Calculated properties

Compound & Symmetry & Case & Functional & Remark & Result \\
\hline
SrZr$_6$O$_2$F$_{22}$ & P6$_3$mc & small hole polaron & r2SCAN meta-GGA & The perfect crystal gains by a distortion that a defect or a carrier set off in another calculation, so it is probably unstable at 0 K, and these numbers are for the undistorted form & polaron binding energy 1.86 eV; height of the level above the top of the valence band 3.68 eV; lattice deformation energy 1.82 eV \\
C & - & migration of the iron interstitial, diamond-cubic, neutral charge state, unpaired electrons: 2 & CCSD(T) embedded in RPA+ & - & E$_m$ (3D) 1.11 eV \\
Sr$_3$AlAs$_3$ & Cmce & $\mathrm{V_{Sr}}$, 8f (0, 0.17, 0.15), growth conditions giving the lowest defect formation energy & r²SCAN+rVV10 with HSE06 band edges & further charges may be stable & E$_{form}$ at the VBM (q = +2) 3.06 eV; E$_{form}$ at the VBM (q = -1) 2.76 eV; E$_{form}$ at the VBM (q = -2) 3.36 eV \\
Hg$_4$BeSe$_5$ & I$\bar{4}$ & $\mathrm{V_{Hg}}$, at the allowed chemical potentials that minimize its formation energy & r²SCAN+rVV10 with HSE06 band edges & further charges may be stable & defect formation energy at mid-gap 1.29 eV \\
B2 TiRh & Pm-3m & (111) surface, ending in half a plane of Rh over Ti & r2SCAN meta-GGA & - & surface formation energy 2.0 J/m2 \\
Ag2TeO3 & C2/m & - & r²SCAN+rVV10 & - & shortest Te–O distance 1.87 angstrom; shortest Ag–O distance 2.33 angstrom \\
zinc-blende GaN & F$\bar{4}$3m & $\mathrm{V_{N}}$ & r²SCAN with HSE06 band edges & - & number of unpaired spins in charge state +3 0.00; number of unpaired spins in charge state +2 1; number of unpaired spins in charge state +1 0.00; number of unpaired spins in charge state 0 1 \\
Bi$_7$Ta$_3$O$_{18}$ & P1 & $\mathrm{V_{Bi}}$, 1a position (0.9, 0.7, 0.41), optimal growth conditions for forming this defect & r²SCAN with HSE06 band edges & - & E$_{form}$ at the VBM (q = +2) 2.25 eV; E$_{form}$ at the VBM (q = +1) 2.84 eV; E$_{form}$ at the VBM (q = -3) 6.41 eV \\
NaBH4 & P42/nmc & Si on B's site, in equilibrium with the phases into which the crystal would decompose & r²SCAN with HSE06 band edges & - & defect formation energy at mid-gap 1.69 eV \\
Rb3AuGe4 & Pmmn & P on Ge's site, site 4f at 0.55 0.25 0.56, in the growth that favours it most & r²SCAN with HSE06 band edges & further charges may be stable & E$_{form}$ at the VBM (q = +1) -0.23 eV \\
TaMoC(100) & P4/nmm & top layer a half layer of TaMoC, then TaMoC & r2SCAN meta-GGA & - & tensile surface stress τ averaged over in-plane directions 2.2 N/m \\
Ge$_3$As$_2$P & C2/m & - & r²SCAN+rVV10 & - & ΔE$_{hull}$ 1 meV atom⁻¹; cohesion energy 3.68 eV atom⁻¹; density 4.83 g/cm³ \\